amorphous SiO2 with 4.1 OH per nm², etch step (*O)3SiF + HF(g) + NH3(g) → (*O)2SiF2 + *OH + NH3(g) (HF breaking the Si-O back bond, with NH3 as the proton's relay), at a site where one Si atom starts bonded to F at 1.59, O at 1.60, O at 1.63, O at 1.63 Å, 1.45 nm² cell / transition-state theory on ωB97M-V//r2SCAN+rVV10 with a CCSD(T) cluster correction (remark: r2SCAN+rVV10 missed its lab check on barriers; one patch of a glass that a learned potential made; one site of one small amorphous model; the reference surface relaxed to a lower form; the surface is metastable, as it has a lower form) / log10 of the rate constant of crossing the barrier in s⁻¹ (from the adsorbed state, 25 °C) 4.7 / log10 of the rate constant of crossing the barrier in s⁻¹ (from the adsorbed state, 250 °C) 8.4 / log10 of the rate constant of crossing the barrier in s⁻¹ (from the adsorbed state, 600 °C) 10.4
β-Si3N4(0001) with 6.0 NH2 and 6.0 NH per nm², reaction N-H* + Mn(iPr-amd)2 → N-Mn(iPr-amd)* + HiPr-amd (first ligand exchange; iPr-amd = N,N'-diisopropylacetamidinato), 1.50 nm² cell / transition-state theory on ωB97M-V//r2SCAN+rVV10 (remark: r2SCAN+rVV10 missed its lab check on barriers; a higher saddle may lie on the way; the products lie above the transition state) / log10 of the rate constant of crossing the barrier in s⁻¹ (from the adsorbed state, 100 °C) 7.1 / log10 of the rate constant of crossing the barrier in s⁻¹ (from the adsorbed state, 200 °C) 8.3 / log10 of the rate constant of crossing the barrier in s⁻¹ (from the adsorbed state, 300 °C) 9.1 / log10 of the rate constant of crossing the barrier in s⁻¹ (from the adsorbed state, 400 °C) 9.6